{"compound": "aqueous [AlF3(H2O)3]", "system": "octahedral, singlet", "method": "B3LYP-D4/C-PCM with no outer waters", "length of the shortest Al–F bond [Å]": 1.754, "length of the longest aluminum–fluorine bond [Å]": 1.759, "shortest Al–OH2 bond length [Å]": 1.994, "largest Al–O_w bond distance [Å]": 2.048}